| Compound | Method | Result |
|---|---|---|
| Ti substitutional at the Mo site of freestanding single-layer 2H-MoS2 | rev-vdW-DF2 | favored charge state with the Fermi energy at the gap centre -1 e |
| free-standing Janus WSSe ML (2H) containing S at one W site | dielectric-dependent range-separated hybrid r2SCAN | favored charge state with the Fermi energy at the gap centre 0.00 e; largest stable q (signed) 1 e; most negative stable charge state -1 e |